DFT results

r²SCAN+rVV10 predicts that a 2D slab of manganese phosphorus triselenide in C2/m, no. 12 (2 ML) (remark: not the ground state) has an electron affinity of 4.89 eV.